First-principles data

Calculations on MgCd2Zn2S5 in R3m with optB88-vdW (remark: doubtful: it includes the strain energy of another functional's geometry) yield a formation energy per atom of -0.99 eV/atom.
With DFT-PBEsol, we obtain for CaSrSn2Se6 in Imm2 a formation energy per atom of -0.85 eV/atom.
With DFT-r2SCAN, we obtain for PbHfO2 in R3m (remark: doubtful: it includes the strain energy of another functional's geometry) a formation energy per atom of -2.13 eV/atom.
Calculations on Ir2PtNiAl4 in Pm with SevenNet-0 (machine-learned potential) yield a formation energy per atom of -0.87 eV/atom.
Calculations on Ti3Mo3C2N4 in P-3m1 with DFT-PBEsol yield a formation energy per atom of -0.71 eV/atom.
Calculations on Zn5HgTe6 in P3m1 with DFT-PBE yield a formation energy per atom of -0.39 eV/atom.
With DFT-PBEsol, we obtain for AuCuZn2Si2 in F222 a formation energy per atom of 0.08 eV/atom.
With DFT-PBEsol, we obtain for In2Ga2AlSb5 in C222 (remark: doubtful: it relaxed to a cell whose proportions differ from the given one's by over 8%) a formation energy per atom of -0.08 eV/atom.
With WC, we obtain for NbOSe in Cmmm a formation energy per atom of -1.58 eV/atom.
With rSCAN, we obtain for Si7C6Ge in R3m (remark: doubtful: it includes the strain energy of another functional's geometry) a formation energy per atom of -0.13 eV/atom.
With DFT (LDA), we obtain for germanium dioxide (GeO2) in P41212 a formation energy per atom of -1.92 eV/atom. Measurements on GeO2 (phase not stated) find a formation enthalpy of -560.8 kJ/mol.
Calculations on ZnSc2GeO6 in P-6m2 with DFT-r2SCAN yield a formation energy per atom of -2.68 eV/atom.